Simulation summary

- a-SiO2/largely crystalline HfO2 with a dipole layer of mixed oxide, 75% Sc plus 25% La: DFT-r2SCAN (remark: a learned potential made the glass) ΔVt -0.344 V, added stack thickness Δt 2.317 Å, energy relative to the crystalline oxide, normalised per cation -0.054 eV
- a-SiO2/largely crystalline HfO2 with a dipole layer of mixed oxide, 75% U plus 25% Yb: DFT-r2SCAN (remark: a learned potential made the glass) ΔVt -0.079 V, added stack thickness Δt 3.647 Å, energy relative to the crystalline oxide, normalised per cation 0.291 eV
- a-SiO2/largely crystalline HfO2 with a dipole layer of mixed oxide, 50% Mo plus 50% Ti: DFT-r2SCAN (remark: a learned potential made the glass) ΔVt -0.268 V, added stack thickness Δt 3.440 Å, energy relative to the crystalline oxide, normalised per cation -0.005 eV
- a-SiO2/largely crystalline HfO2 with a dipole layer of mixed oxide, 75% Ce plus 25% Sr: DFT-r2SCAN (remark: a learned potential made the glass) ΔVt -0.599 V, added stack thickness Δt 2.842 Å, energy relative to the crystalline oxide, normalised per cation 0.130 eV
- amorphous SiO2/largely crystalline HfO2 with an oxide layer of 50% Ca and 50% U: DFT-r2SCAN (remark: a learned potential made the glass) ΔVt -0.321 V, added stack thickness Δt 3.023 Å, energy relative to the crystalline oxide, normalised per cation -0.268 eV
- a-SiO2/largely crystalline HfO2 with a dipole layer of mixed oxide, 50% Ba plus 50% Th: DFT-r2SCAN (remark: a learned potential made the glass) ΔVt -1.018 V, added stack thickness Δt 3.145 Å, energy relative to the crystalline oxide, normalised per cation -0.488 eV
- amorphous SiO2/largely crystalline HfO2 with an oxide layer of 75% Tb and 25% Pr: DFT-r2SCAN (remark: a learned potential made the glass) ΔVt -0.464 V, added stack thickness Δt 2.646 Å, energy relative to the crystalline oxide, normalised per cation -0.194 eV
- a-SiO2/largely crystalline HfO2 with a dipole layer of mixed oxide, 75% Na plus 25% Mo: DFT-r2SCAN (remark: a learned potential made the glass) ΔVt -1.388 V, added stack thickness Δt 2.274 Å, energy relative to the crystalline oxide, normalised per cation -1.165 eV
- a-SiO2/largely crystalline HfO2 with a dipole layer of mixed oxide, 50% Dy plus 50% Nd: DFT-r2SCAN (remark: a learned potential made the glass) ΔVt -0.592 V, added stack thickness Δt 2.647 Å, energy relative to the crystalline oxide, normalised per cation -0.237 eV
- a-SiO2/largely crystalline HfO2 with a dipole layer of mixed oxide, 75% Ga plus 25% Te: DFT-r2SCAN (remark: a learned potential made the glass) ΔVt -0.071 V, added stack thickness Δt 2.450 Å, energy relative to the crystalline oxide, normalised per cation 0.113 eV
- a-SiO2/largely crystalline HfO2 with a dipole layer of mixed oxide, 75% Ca plus 25% Ra: DFT-r2SCAN (remark: a learned potential made the glass) ΔVt -1.107 V, added stack thickness Δt 2.487 Å, energy relative to the crystalline oxide, normalised per cation -0.750 eV
- a-SiO2/largely crystalline HfO2 with a dipole layer of mixed oxide, 50% B plus 50% Dy: DFT-r2SCAN (remark: a learned potential made the glass) ΔVt -0.361 V, added stack thickness Δt 2.339 Å, energy relative to the crystalline oxide, normalised per cation -0.075 eV
- a-SiO2/largely crystalline HfO2 stack with a dipole layer of 50% Rb/50% Sr oxide, 10.9×10¹⁴ cations cm⁻²: DFT-r2SCAN (remark: a learned potential made the glass; this method failed its lab check) ΔVt -2.360 V, added stack thickness Δt 4.044 Å, energy relative to the crystalline oxide, normalised per cation -1.175 eV
- a-SiO2/largely crystalline HfO2 with a dipole layer of mixed oxide, 50% Cs plus 50% Sc: DFT-r2SCAN (remark: a learned potential made the glass) ΔVt -1.004 V, added stack thickness Δt 3.021 Å, energy relative to the crystalline oxide, normalised per cation -0.905 eV
- amorphous SiO2/largely crystalline HfO2 with an oxide layer of 50% La and 50% Pm: DFT-r2SCAN (remark: a learned potential made the glass) ΔVt -0.675 V, added stack thickness Δt 2.777 Å, energy relative to the crystalline oxide, normalised per cation -0.431 eV
- a-SiO2/largely crystalline HfO2 with a dipole layer of mixed oxide, 50% Mg plus 50% Rb: DFT-r2SCAN (remark: a learned potential made the glass) ΔVt -1.329 V, added stack thickness Δt 2.151 Å, energy relative to the crystalline oxide, normalised per cation -0.940 eV